Computed values

* alpha-stannous selenide in Pnma, No. 62: DFT-LDA modulus of rigidity (Hill average) 23.06 GPa, E_Hill 57.82 GPa, isotropic Poisson ratio (VRH) 0.254 [measured: shear modulus 16 GPa (α), Young's modulus 39 GPa (α), Poisson's ratio 0.22 (α)]
* ZrSnSe₃Te, sheet, +3% biaxial strain in its plane: PBE+SOC density of electronic states g(E) within roughly 0.2 eV on either side of the Fermi level 0.209 states/eV per atom
* BaY₂Mn₂O₇ in I4/mmm, No. 139: PBE+U a 3.938 Å, lattice constant c 19.99 Å
* W₂S₃Se, sheet: HSE06 hybrid DFT calculated band gap 2.46 eV
* Pt₆GaPb in P4/mmm, No. 123: PET-OMAD-S (machine-learned potential) ΔE_f -0.28 eV atom⁻¹
* HfO₂ (hafnium(IV) oxide) in Pca2₁, No. 29: HSE06@PBE calculated band gap 6.23 eV [measured: HfO2 (amorphous): band gap 5.7 eV (electron energy loss spectroscopy)]
* Ag₂ZrWS₆ in R3, No. 146: DFT (PBE) hole effective mass m_h* harmonically averaged over directions 0.811 mₑ
* ZnHgSeTe in Pmm2, +4.5% biaxial strain in the (001) plane: DFT (PBE) total energy per atom referenced to zero strain 16.82 meV atom⁻¹, avg. in-plane stress (+ = tension) 1.960 GPa